{"compound": "Cu (fcc) sigma-3 (111)[1-10] symmetric tilt grain boundary containing Nb", "system": "most favorable segregation site, 1 solute per 0.66 nm²", "method": "DFT-r2SCAN", "closest Nb-Cu separation at the solute atom [Å]": 2.59, "atoms-in-molecules (AIM) charge of the Nb solute atom [e]": 1.11, "V_Vor(Nb solute) [Å³]": 12.3}